Simulation summary

- cubic KF (space group Fm-3m, #225), (001) biaxial strain, ε = +1%: PBE0@PBE computed E_gap 9.10 eV [lab value: unstrained KF (Fm-3m): band gap = 10.8 eV]
- cubic Au (space group Fm-3m, #225), (001) biaxial strain, ε = +2%: PW91 computed E_gap 0.00 eV [lab value: unstrained Au (Fm-3m): band gap = 0 eV (a metal, no gap)]